Relaxed structures from a DFT study of B substituting for Si at the coincidence interface of tetragonal MoSi2(110) with Ru(0001)

They can include metastable forms and reference structures, such as a clean host or a free molecule. Learned potentials proposed many of the starting structures, and made any amorphous part.

A slab (BMo42Ru76Si83), relaxed in r2SCAN with the first 40 atoms held:
202
Lattice="11.2827 3.9183 0 2.2264 11.755 0 0 0 32.8" pbc="T T F"
Ru 11.174 4.045 12.641
Ru 4.517 6.763 12.632
Ru 7.718 11.385 12.621
Ru 8.414 4.146 12.697
Ru 5.794 4.339 12.726
Ru 3.049 4.601 12.699
Ru 10.044 6.391 12.733
Ru 10.327 11.201 12.713
Ru 9.198 13.716 12.724
Ru 4.152 2.087 12.823
Ru 1.459 2.294 12.751
Ru 1.868 7.049 12.75
Ru 11.603 8.72 12.773
Ru 8.821 8.961 12.766
Ru 7.291 6.722 12.864
Ru 6.128 9.218 12.923
Ru 3.401 9.275 12.852
Ru 4.854 11.588 12.882
Ru 11.992 13.379 12.906
Si 9.343 4.796 14.847
Si 4.746 4.825 14.857
Si 2.537 6.048 14.893
Si 11.501 6.079 14.883
Si 4.74 10 14.894
Si 9.266 10.03 14.899
Si 9.257 12.56 14.854
Si 2.491 0.957 14.975
Mo 2.497 3.477 15.039
Mo 4.809 7.426 15.013
Si 2.464 8.647 14.961
Si 7.117 8.63 14.982
Mo 2.495 11.251 15.018
Mo 6.958 11.342 15.02
Mo 11.532 11.267 15.026
Si 4.84 2.19 15.078
Mo 7.038 3.479 15.077
Si 7.064 5.976 15.079
Mo 9.29 7.379 15.06
Si 11.446 14.008 15.076
Si 11.501 8.676 15.174
Ru 1.372 0.729 6.51
Ru 5.635 2.796 6.507
Ru 2.914 3 6.504
Ru 9.909 4.867 6.518
Ru 7.189 5.071 6.51
Ru 4.447 5.258 6.514
Ru 1.715 5.476 6.504
Ru 11.454 7.127 6.505
Ru 8.716 7.33 6.509
Ru 5.991 7.542 6.51
Ru 3.256 7.749 6.511
Ru 10.263 9.6 6.506
Ru 7.521 9.809 6.509
Ru 4.792 10.016 6.499
Ru 2.057 10.22 6.509
Ru 11.8 11.877 6.505
Ru 9.079 12.08 6.517
Ru 6.333 12.277 6.509
Ru 10.61 14.334 6.507
Ru 4.211 2.101 8.54
Ru 1.479 2.312 8.54
Ru 11.229 3.955 8.535
Ru 8.477 4.163 8.547
Ru 5.771 4.367 8.541
Ru 3.005 4.573 8.527
Ru 10.03 6.458 8.531
Ru 7.293 6.657 8.546
Ru 4.568 6.859 8.533
Ru 1.827 7.06 8.54
Ru 11.568 8.707 8.527
Ru 8.835 8.914 8.539
Ru 6.091 9.121 8.54
Ru 3.371 9.335 8.532
Ru 10.39 11.171 8.527
Ru 7.628 11.384 8.539
Ru 4.909 11.586 8.537
Ru 11.926 13.449 8.546
Ru 9.183 13.671 8.54
Ru 1.383 0.717 10.646
Ru 2.901 2.999 10.631
Ru 9.895 4.87 10.579
Ru 4.45 5.242 10.569
Ru 8.72 7.341 10.645
Ru 3.259 7.77 10.639
Ru 7.504 9.788 10.649
Ru 11.8 11.87 10.638
Ru 9.088 12.091 10.573
Ru 5.611 2.781 10.662
Ru 7.18 5.116 10.666
Ru 1.713 5.49 10.664
Ru 11.46 7.13 10.671
Ru 5.987 7.553 10.669
Ru 10.257 9.593 10.674
Ru 4.789 10.015 10.657
Ru 2.063 10.216 10.675
Ru 6.318 12.282 10.669
Ru 10.644 14.311 10.664
Si 3.642 4.12 17.245
Si 3.656 6.744 17.22
Si 5.895 8.04 17.249
Mo 3.636 9.337 17.249
Si 5.88 10.653 17.226
Si 10.404 10.654 17.243
Si 3.61 11.945 17.231
Si 12.649 11.95 17.246
Si 8.121 11.956 17.227
Mo 3.637 1.514 17.256
Si 1.382 2.815 17.253
Si 5.925 2.828 17.282
Si 8.167 4.117 17.251
Mo 1.395 5.432 17.264
Mo 5.893 5.433 17.272
Mo 10.423 5.418 17.271
Si 8.167 6.733 17.269
Si 10.379 8.024 17.304
Mo 8.137 9.358 17.254
Mo 10.392 13.244 17.261
Si 12.666 14.566 17.259
Si 4.763 2.155 19.517
Mo 2.517 3.469 19.52
Mo 7.035 3.466 19.524
Si 4.783 4.782 19.534
Si 9.298 4.78 19.52
Si 2.507 6.077 19.524
Si 7.016 6.075 19.526
Si 11.53 6.069 19.514
Mo 4.764 7.385 19.521
Mo 9.276 7.386 19.528
Si 2.515 8.696 19.507
Si 7.028 8.699 19.515
Si 11.552 8.7 19.52
Si 4.747 9.99 19.506
Si 9.26 9.994 19.518
Mo 2.496 11.299 19.518
Mo 7.008 11.307 19.514
Mo 11.529 11.302 19.52
Si 4.756 12.613 19.517
Si 9.273 12.613 19.518
Si 11.51 13.905 19.511
Mo 3.648 1.507 21.776
Si 1.394 2.818 21.778
Si 5.913 2.821 21.782
Si 3.639 4.117 21.784
Si 8.151 4.123 21.787
Mo 1.384 5.428 21.774
Mo 5.907 5.429 21.793
Mo 10.415 5.425 21.771
Si 3.649 6.738 21.781
Si 8.132 6.721 21.849
Si 5.888 8.029 21.781
Si 10.397 8.033 21.77
Mo 3.628 9.343 21.774
Mo 8.143 9.346 21.772
Si 5.891 10.649 21.777
Si 10.408 10.654 21.779
Si 8.129 11.949 21.776
Si 3.612 11.952 21.779
Si 12.65 11.954 21.777
Mo 10.391 13.264 21.776
Si 12.652 14.578 21.778
Mo 2.514 3.463 24.021
Mo 7.031 3.49 24.021
Si 4.817 4.801 24.041
Si 9.246 4.828 24.05
Mo 4.784 7.374 24.02
Mo 9.307 7.402 23.995
Si 7.044 8.629 24.048
Mo 2.486 11.308 24.019
Mo 7.01 11.296 24.019
Mo 11.528 11.307 24.02
Si 4.761 2.15 24.059
B 6.838 5.971 24.118
Si 2.499 6.069 24.056
Si 11.519 6.069 24.054
Si 2.519 8.698 24.056
Si 11.549 8.7 24.056
Si 4.739 9.982 24.052
Si 9.251 9.984 24.053
Si 4.762 12.617 24.057
Si 9.276 12.623 24.055
Si 11.498 13.916 24.055
Si 8.081 6.691 26.047
Mo 3.646 1.5 26.215
Mo 1.384 5.428 26.209
Mo 5.908 5.432 26.166
Mo 10.386 5.442 26.208
Mo 8.144 9.312 26.207
Mo 3.621 9.351 26.212
Mo 10.385 13.257 26.211
Si 1.402 2.836 26.288
Si 5.931 2.841 26.285
Si 3.611 4.097 26.274
Si 8.137 4.086 26.282
Si 3.678 6.748 26.284
Si 5.85 8.037 26.282
Si 10.376 8.021 26.283
Si 10.427 10.649 26.285
Si 5.91 10.656 26.276
Si 3.578 11.949 26.279
Si 8.105 11.927 26.282
Si 12.622 11.939 26.286
Si 12.665 14.59 26.278

A slab (BMo42Ru76Si83), relaxed in r2SCAN with the first 40 atoms held:
202
Lattice="11.2827 3.9183 0 2.2264 11.755 0 0 0 32.8" pbc="T T F"
Ru 11.174 4.045 12.641
Ru 4.517 6.763 12.632
Ru 7.718 11.385 12.621
Ru 8.414 4.146 12.697
Ru 5.794 4.339 12.726
Ru 3.049 4.601 12.699
Ru 10.044 6.391 12.733
Ru 10.327 11.201 12.713
Ru 9.198 13.716 12.724
Ru 4.152 2.087 12.823
Ru 1.459 2.294 12.751
Ru 1.868 7.049 12.75
Ru 11.603 8.72 12.773
Ru 8.821 8.961 12.766
Ru 7.291 6.722 12.864
Ru 6.128 9.218 12.923
Ru 3.401 9.275 12.852
Ru 4.854 11.588 12.882
Ru 11.992 13.379 12.906
Si 9.343 4.796 14.847
Si 4.746 4.825 14.857
Si 2.537 6.048 14.893
Si 11.501 6.079 14.883
Si 4.74 10 14.894
Si 9.266 10.03 14.899
Si 9.257 12.56 14.854
Si 2.491 0.957 14.975
Mo 2.497 3.477 15.039
Mo 4.809 7.426 15.013
Si 2.464 8.647 14.961
Si 7.117 8.63 14.982
Mo 2.495 11.251 15.018
Mo 6.958 11.342 15.02
Mo 11.532 11.267 15.026
Si 4.84 2.19 15.078
Mo 7.038 3.479 15.077
Si 7.064 5.976 15.079
Mo 9.29 7.379 15.06
Si 11.446 14.008 15.076
Si 11.501 8.676 15.174
B 9.183 13.658 5.403
Ru 5.54 2.863 6.447
Ru 1.365 0.732 6.513
Ru 2.905 2.986 6.503
Ru 9.907 4.871 6.519
Ru 7.194 5.119 6.509
Ru 4.445 5.271 6.513
Ru 1.71 5.474 6.506
Ru 11.455 7.129 6.505
Ru 8.72 7.332 6.512
Ru 5.983 7.533 6.514
Ru 3.251 7.758 6.514
Ru 10.271 9.602 6.505
Ru 7.516 9.803 6.51
Ru 4.803 10.014 6.502
Ru 2.07 10.214 6.506
Ru 11.847 11.841 6.505
Ru 9.057 11.96 6.465
Ru 6.283 12.259 6.509
Ru 10.717 14.401 6.452
Ru 4.21 2.088 8.539
Ru 1.473 2.311 8.545
Ru 11.229 3.952 8.538
Ru 8.466 4.17 8.549
Ru 5.778 4.375 8.538
Ru 3.005 4.57 8.528
Ru 10.031 6.462 8.535
Ru 4.563 6.861 8.539
Ru 1.832 7.056 8.544
Ru 11.57 8.704 8.531
Ru 8.836 8.913 8.543
Ru 6.091 9.115 8.546
Ru 3.375 9.339 8.538
Ru 10.403 11.173 8.528
Ru 7.613 11.383 8.539
Ru 4.901 11.585 8.54
Ru 11.931 13.439 8.544
Ru 9.179 13.676 8.531
Ru 7.294 6.663 8.55
Ru 2.903 2.998 10.628
Ru 9.894 4.867 10.577
Ru 4.449 5.238 10.569
Ru 3.258 7.771 10.643
Ru 7.506 9.788 10.648
Ru 9.085 12.091 10.563
Ru 1.381 0.716 10.651
Ru 5.612 2.782 10.658
Ru 7.179 5.112 10.678
Ru 1.714 5.488 10.667
Ru 11.46 7.131 10.673
Ru 8.72 7.342 10.65
Ru 5.987 7.552 10.675
Ru 10.256 9.595 10.672
Ru 4.79 10.016 10.662
Ru 2.06 10.214 10.675
Ru 11.799 11.871 10.65
Ru 6.319 12.282 10.682
Ru 10.641 14.31 10.659
Si 3.641 4.12 17.244
Si 3.654 6.744 17.221
Mo 3.636 9.338 17.248
Si 5.879 10.653 17.227
Si 10.404 10.654 17.245
Si 3.61 11.945 17.232
Si 12.649 11.95 17.248
Si 8.12 11.955 17.228
Mo 3.637 1.513 17.256
Si 1.382 2.815 17.252
Si 5.925 2.826 17.282
Si 8.167 4.117 17.251
Mo 1.394 5.432 17.264
Mo 5.893 5.432 17.268
Mo 10.423 5.418 17.27
Si 8.167 6.734 17.267
Si 5.894 8.041 17.25
Si 10.381 8.026 17.301
Mo 8.138 9.358 17.254
Mo 10.393 13.243 17.261
Si 12.667 14.566 17.26
Si 4.764 2.154 19.518
Mo 2.517 3.468 19.518
Mo 7.037 3.464 19.52
Si 4.781 4.782 19.525
Si 9.3 4.777 19.517
Si 2.507 6.078 19.529
Si 7.013 6.073 19.52
Si 11.533 6.068 19.512
Mo 4.764 7.385 19.517
Mo 9.277 7.388 19.526
Si 2.517 8.695 19.512
Si 7.025 8.702 19.514
Si 11.551 8.7 19.522
Si 4.747 9.989 19.511
Si 9.259 9.994 19.522
Mo 2.495 11.3 19.517
Mo 7.01 11.305 19.516
Mo 11.529 11.301 19.521
Si 4.757 12.612 19.518
Si 9.274 12.611 19.521
Si 11.51 13.903 19.512
Mo 3.649 1.51 21.773
Si 1.394 2.819 21.777
Si 5.915 2.818 21.781
Si 3.637 4.119 21.779
Si 8.155 4.117 21.784
Mo 1.376 5.425 21.771
Mo 5.906 5.417 21.774
Mo 10.416 5.423 21.769
Si 3.648 6.74 21.805
Si 8.154 6.733 21.794
Si 5.88 8.032 21.777
Si 10.398 8.033 21.782
Mo 8.138 9.341 21.784
Mo 3.627 9.352 21.772
Si 5.888 10.652 21.788
Si 10.405 10.652 21.786
Si 3.618 11.946 21.781
Si 8.129 11.952 21.781
Si 12.649 11.951 21.781
Mo 10.394 13.26 21.776
Si 12.657 14.569 21.778
Mo 2.512 3.471 24.015
Mo 7.04 3.467 24.023
Mo 4.73 7.366 23.979
Mo 9.293 7.369 24.018
Mo 2.503 11.296 24.017
Mo 7.009 11.326 24.02
Mo 11.513 11.3 24.025
Si 4.768 2.166 24.055
Si 4.792 4.794 24.068
Si 9.308 4.772 24.057
Si 2.486 6.072 24.061
Si 6.998 6.101 24.096
Si 11.533 6.065 24.05
Si 2.527 8.696 24.067
Si 7.009 8.686 24.093
Si 11.536 8.696 24.055
Si 4.766 9.96 24.091
Si 9.234 9.977 24.072
Si 4.766 12.622 24.058
Si 9.278 12.619 24.069
Si 11.512 13.9 24.064
Mo 3.659 1.558 26.209
Mo 1.347 5.43 26.206
Mo 10.449 5.385 26.206
Mo 5.922 5.463 26.241
Mo 3.678 9.341 26.236
Mo 8.099 9.316 26.227
Mo 10.398 13.256 26.223
Si 1.411 2.837 26.272
Si 5.931 2.903 26.282
Si 8.165 4.105 26.28
Si 3.6 4.151 26.277
Si 3.653 6.748 26.263
Si 8.222 6.706 26.321
Si 10.369 7.99 26.295
Si 10.361 10.625 26.274
Si 5.906 10.725 26.326
Si 3.638 11.949 26.273
Si 12.639 11.928 26.277
Si 8.098 11.95 26.291
Si 12.741 14.537 26.276

A slab (BMo42Ru76Si83), relaxed in r2SCAN with the first 40 atoms held:
202
Lattice="11.2827 3.9183 0 2.2264 11.755 0 0 0 32.8" pbc="T T F"
Ru 11.174 4.045 12.641
Ru 4.517 6.763 12.632
Ru 7.718 11.385 12.621
Ru 8.414 4.146 12.697
Ru 5.794 4.339 12.726
Ru 3.049 4.601 12.699
Ru 10.044 6.391 12.733
Ru 10.327 11.201 12.713
Ru 9.198 13.716 12.724
Ru 4.152 2.087 12.823
Ru 1.459 2.294 12.751
Ru 1.868 7.049 12.75
Ru 11.603 8.72 12.773
Ru 8.821 8.961 12.766
Ru 7.291 6.722 12.864
Ru 6.128 9.218 12.923
Ru 3.401 9.275 12.852
Ru 4.854 11.588 12.882
Ru 11.992 13.379 12.906
Si 9.343 4.796 14.847
Si 4.746 4.825 14.857
Si 2.537 6.048 14.893
Si 11.501 6.079 14.883
Si 4.74 10 14.894
Si 9.266 10.03 14.899
Si 9.257 12.56 14.854
Si 2.491 0.957 14.975
Mo 2.497 3.477 15.039
Mo 4.809 7.426 15.013
Si 2.464 8.647 14.961
Si 7.117 8.63 14.982
Mo 2.495 11.251 15.018
Mo 6.958 11.342 15.02
Mo 11.532 11.267 15.026
Si 4.84 2.19 15.078
Mo 7.038 3.479 15.077
Si 7.064 5.976 15.079
Mo 9.29 7.379 15.06
Si 11.446 14.008 15.076
Si 11.501 8.676 15.174
Ru 1.372 0.729 6.511
Ru 5.635 2.796 6.507
Ru 2.915 2.999 6.505
Ru 9.909 4.867 6.519
Ru 7.189 5.071 6.51
Ru 4.447 5.258 6.515
Ru 1.715 5.476 6.505
Ru 11.454 7.127 6.506
Ru 8.716 7.33 6.509
Ru 5.991 7.542 6.511
Ru 3.256 7.749 6.511
Ru 10.263 9.6 6.507
Ru 7.521 9.809 6.509
Ru 4.792 10.016 6.5
Ru 2.057 10.22 6.51
Ru 11.8 11.878 6.505
Ru 9.079 12.08 6.518
Ru 6.333 12.277 6.51
Ru 10.61 14.334 6.508
Ru 4.211 2.101 8.541
Ru 1.479 2.312 8.54
Ru 11.229 3.955 8.535
Ru 8.477 4.163 8.547
Ru 5.771 4.367 8.541
Ru 3.005 4.573 8.527
Ru 10.03 6.458 8.531
Ru 7.293 6.657 8.547
Ru 4.568 6.859 8.534
Ru 1.827 7.06 8.541
Ru 11.568 8.707 8.527
Ru 8.835 8.914 8.539
Ru 6.091 9.121 8.54
Ru 3.371 9.335 8.532
Ru 10.39 11.171 8.528
Ru 7.628 11.384 8.539
Ru 4.909 11.586 8.538
Ru 11.926 13.449 8.547
Ru 9.183 13.671 8.54
Ru 1.383 0.717 10.646
Ru 2.902 2.999 10.631
Ru 9.895 4.87 10.58
Ru 4.45 5.242 10.569
Ru 8.72 7.341 10.645
Ru 3.259 7.77 10.64
Ru 7.504 9.788 10.649
Ru 11.8 11.87 10.638
Ru 9.089 12.091 10.574
Ru 5.611 2.781 10.662
Ru 7.18 5.116 10.667
Ru 1.713 5.49 10.664
Ru 11.46 7.13 10.671
Ru 5.987 7.553 10.669
Ru 10.257 9.593 10.675
Ru 4.789 10.015 10.657
Ru 2.063 10.216 10.676
Ru 6.318 12.282 10.669
Ru 10.644 14.311 10.664
Si 3.639 4.119 17.241
Si 8.167 4.116 17.248
Si 3.653 6.745 17.219
Si 5.893 8.041 17.247
Si 5.878 10.654 17.226
Si 10.406 10.656 17.243
Si 3.609 11.945 17.232
Si 8.12 11.957 17.226
Si 12.649 11.95 17.248
Mo 3.637 1.513 17.259
Si 1.381 2.815 17.253
Si 5.925 2.826 17.279
Mo 1.393 5.432 17.268
Mo 5.892 5.433 17.27
Mo 10.423 5.42 17.276
Si 8.169 6.735 17.264
Si 10.382 8.026 17.299
Mo 3.635 9.338 17.255
Mo 8.138 9.359 17.257
Mo 10.393 13.244 17.265
Si 12.667 14.566 17.26
Si 4.761 2.154 19.517
Mo 2.514 3.469 19.523
Mo 7.035 3.465 19.523
Si 4.775 4.779 19.508
Si 9.303 4.777 19.515
Si 2.505 6.079 19.532
Si 7.013 6.072 19.508
Si 11.532 6.069 19.515
Mo 4.763 7.383 19.522
Mo 9.278 7.391 19.529
Si 2.515 8.695 19.514
Si 7.024 8.705 19.508
Si 11.551 8.701 19.527
Si 4.742 9.99 19.509
Si 9.262 9.999 19.51
Mo 2.494 11.301 19.525
Mo 7.008 11.306 19.52
Mo 11.529 11.301 19.527
Si 4.754 12.614 19.518
Si 9.274 12.613 19.52
Si 11.511 13.903 19.513
Mo 3.647 1.516 21.78
Si 1.391 2.819 21.783
Si 5.914 2.812 21.777
Si 3.632 4.12 21.78
Si 8.165 4.101 21.773
Mo 1.376 5.427 21.784
Mo 5.904 5.419 21.768
Mo 10.413 5.428 21.78
Si 3.652 6.742 21.81
Si 8.166 6.742 21.763
Si 5.871 8.033 21.764
Si 10.391 8.032 21.805
Mo 3.628 9.348 21.782
Mo 8.137 9.343 21.78
Si 5.877 10.67 21.774
Si 10.406 10.654 21.785
Si 3.611 11.952 21.788
Si 8.128 11.957 21.781
Si 12.65 11.953 21.79
Mo 10.394 13.258 21.782
Si 12.662 14.568 21.787
Si 7.043 5.937 23.924
Mo 2.514 3.483 24.027
Mo 7.039 3.456 24.024
Mo 4.776 7.387 24.012
Si 6.966 8.84 23.962
Mo 2.502 11.298 24.027
Mo 7.004 11.332 24.023
Mo 11.514 11.293 24.035
Si 2.536 0.882 24.067
Si 4.766 2.175 24.061
Si 4.779 4.787 24.066
Si 9.323 4.762 24.081
Si 2.491 6.083 24.07
Si 11.521 6.076 24.073
Mo 9.247 7.363 24.052
Si 2.537 8.691 24.093
Si 11.537 8.692 24.053
Si 4.73 9.994 24.109
Si 9.243 9.983 24.085
Si 9.278 12.607 24.076
Si 11.517 13.894 24.075
B 6.962 7.381 25.325
Mo 3.669 1.567 26.205
Mo 1.353 5.429 26.199
Mo 10.456 5.372 26.219
Mo 5.94 5.542 26.192
Mo 8.061 9.255 26.202
Mo 10.397 13.248 26.214
Si 1.426 2.837 26.311
Si 5.96 2.888 26.317
Si 8.144 4.101 26.314
Si 3.605 4.182 26.307
Si 3.636 6.754 26.312
Si 10.388 8.011 26.306
Mo 3.671 9.35 26.266
Si 10.393 10.635 26.305
Si 5.906 10.752 26.349
Si 8.084 11.925 26.331
Si 12.631 11.922 26.309
Si 3.646 11.964 26.297
Si 12.732 14.534 26.299
Si 8.352 6.666 26.654

A slab (BMo42Ru76Si83), relaxed in r2SCAN with the first 40 atoms held:
202
Lattice="11.2827 3.9183 0 2.2264 11.755 0 0 0 32.8" pbc="T T F"
Ru 11.174 4.045 12.641
Ru 4.517 6.763 12.632
Ru 7.718 11.385 12.621
Ru 8.414 4.146 12.697
Ru 5.794 4.339 12.726
Ru 3.049 4.601 12.699
Ru 10.044 6.391 12.733
Ru 10.327 11.201 12.713
Ru 9.198 13.716 12.724
Ru 4.152 2.087 12.823
Ru 1.459 2.294 12.751
Ru 1.868 7.049 12.75
Ru 11.603 8.72 12.773
Ru 8.821 8.961 12.766
Ru 7.291 6.722 12.864
Ru 6.128 9.218 12.923
Ru 3.401 9.275 12.852
Ru 4.854 11.588 12.882
Ru 11.992 13.379 12.906
Si 9.343 4.796 14.847
Si 4.746 4.825 14.857
Si 2.537 6.048 14.893
Si 11.501 6.079 14.883
Si 4.74 10 14.894
Si 9.266 10.03 14.899
Si 9.257 12.56 14.854
Si 2.491 0.957 14.975
Mo 2.497 3.477 15.039
Mo 4.809 7.426 15.013
Si 2.464 8.647 14.961
Si 7.117 8.63 14.982
Mo 2.495 11.251 15.018
Mo 6.958 11.342 15.02
Mo 11.532 11.267 15.026
Si 4.84 2.19 15.078
Mo 7.038 3.479 15.077
Si 7.064 5.976 15.079
Mo 9.29 7.379 15.06
Si 11.446 14.008 15.076
Si 11.501 8.676 15.174
B 6.093 9.127 5.4
Ru 4.685 10.082 6.44
Ru 1.371 0.739 6.508
Ru 5.64 2.795 6.508
Ru 2.91 2.989 6.505
Ru 9.907 4.86 6.52
Ru 7.199 5.075 6.507
Ru 4.44 5.252 6.513
Ru 1.726 5.474 6.505
Ru 11.452 7.136 6.508
Ru 8.759 7.298 6.507
Ru 5.984 7.416 6.454
Ru 3.211 7.73 6.507
Ru 10.273 9.595 6.503
Ru 7.639 9.857 6.452
Ru 2.05 10.212 6.508
Ru 11.797 11.878 6.507
Ru 9.071 12.081 6.517
Ru 6.338 12.328 6.509
Ru 10.611 14.335 6.505
Ru 4.213 2.103 8.542
Ru 1.476 2.313 8.545
Ru 11.231 3.953 8.537
Ru 5.772 4.368 8.542
Ru 3.006 4.566 8.53
Ru 10.035 6.452 8.534
Ru 7.31 6.658 8.547
Ru 4.554 6.859 8.529
Ru 1.823 7.058 8.542
Ru 11.574 8.711 8.531
Ru 8.845 8.901 8.538
Ru 6.091 9.121 8.534
Ru 3.367 9.324 8.531
Ru 10.389 11.169 8.53
Ru 7.619 11.392 8.538
Ru 4.915 11.595 8.534
Ru 9.186 13.674 8.543
Ru 8.479 4.158 8.55
Ru 11.921 13.447 8.55
Ru 1.384 0.715 10.646
Ru 2.903 2.998 10.634
Ru 9.897 4.868 10.582
Ru 4.453 5.242 10.567
Ru 7.51 9.786 10.637
Ru 4.788 10.015 10.647
Ru 11.799 11.867 10.642
Ru 9.087 12.09 10.57
Ru 5.612 2.783 10.666
Ru 7.179 5.116 10.664
Ru 1.716 5.49 10.666
Ru 11.459 7.13 10.675
Ru 8.722 7.342 10.658
Ru 5.987 7.548 10.656
Ru 3.262 7.773 10.65
Ru 10.255 9.593 10.673
Ru 2.065 10.212 10.675
Ru 6.318 12.277 10.683
Ru 10.645 14.31 10.666
Si 3.643 4.12 17.244
Si 8.168 4.117 17.25
Si 3.656 6.745 17.222
Mo 3.638 9.338 17.249
Si 5.881 10.654 17.227
Si 10.406 10.655 17.245
Si 3.612 11.945 17.232
Si 12.651 11.95 17.249
Si 8.123 11.955 17.229
Mo 3.639 1.513 17.256
Si 1.384 2.815 17.253
Si 5.927 2.826 17.282
Mo 1.395 5.432 17.264
Mo 5.895 5.433 17.269
Mo 10.425 5.419 17.27
Si 8.169 6.734 17.267
Si 5.896 8.041 17.251
Si 10.382 8.026 17.302
Mo 8.139 9.358 17.254
Mo 10.394 13.243 17.261
Si 12.668 14.566 17.26
Si 4.767 2.155 19.518
Mo 2.52 3.469 19.518
Mo 7.04 3.464 19.521
Si 4.784 4.782 19.525
Si 9.303 4.777 19.517
Si 2.51 6.079 19.53
Si 7.016 6.074 19.52
Si 11.536 6.069 19.512
Mo 4.767 7.385 19.518
Mo 9.28 7.388 19.526
Si 2.52 8.695 19.512
Si 7.028 8.702 19.514
Si 11.554 8.7 19.522
Si 4.75 9.99 19.511
Si 9.262 9.995 19.522
Mo 2.498 11.301 19.517
Mo 7.013 11.306 19.516
Mo 11.532 11.301 19.522
Si 4.76 12.613 19.518
Si 9.277 12.612 19.521
Si 11.514 13.904 19.513
Mo 3.654 1.511 21.773
Si 1.398 2.819 21.777
Si 5.92 2.819 21.781
Si 3.641 4.12 21.779
Si 8.159 4.117 21.784
Mo 1.38 5.426 21.771
Mo 5.911 5.418 21.775
Mo 10.421 5.424 21.77
Si 3.652 6.741 21.805
Si 8.158 6.734 21.795
Si 5.885 8.033 21.777
Si 10.403 8.034 21.782
Mo 8.143 9.341 21.785
Mo 3.631 9.352 21.772
Si 5.892 10.653 21.788
Si 10.409 10.653 21.786
Si 3.622 11.947 21.781
Si 8.133 11.953 21.781
Si 12.653 11.952 21.781
Mo 10.398 13.261 21.776
Si 12.662 14.57 21.779
Mo 2.518 3.473 24.015
Mo 7.045 3.468 24.024
Mo 4.736 7.367 23.979
Mo 9.298 7.37 24.018
Mo 2.509 11.297 24.018
Mo 7.015 11.327 24.021
Mo 11.519 11.301 24.026
Si 4.773 2.167 24.055
Si 4.798 4.795 24.069
Si 9.313 4.773 24.058
Si 2.491 6.073 24.061
Si 7.003 6.102 24.096
Si 11.539 6.066 24.05
Si 2.532 8.697 24.068
Si 7.014 8.687 24.093
Si 11.542 8.697 24.055
Si 4.772 9.962 24.091
Si 9.239 9.977 24.073
Si 4.771 12.623 24.058
Si 9.283 12.62 24.069
Si 11.517 13.901 24.064
Mo 3.666 1.56 26.209
Mo 1.353 5.432 26.206
Mo 10.455 5.386 26.207
Mo 5.929 5.465 26.242
Mo 3.685 9.342 26.237
Mo 8.104 9.316 26.226
Mo 10.404 13.257 26.224
Si 1.417 2.838 26.273
Si 5.937 2.905 26.283
Si 8.171 4.106 26.28
Si 3.606 4.152 26.278
Si 3.659 6.749 26.263
Si 8.228 6.707 26.321
Si 10.375 7.991 26.295
Si 10.367 10.626 26.274
Si 5.912 10.726 26.326
Si 3.644 11.95 26.273
Si 12.645 11.929 26.278
Si 8.104 11.951 26.291
Si 12.747 14.538 26.277
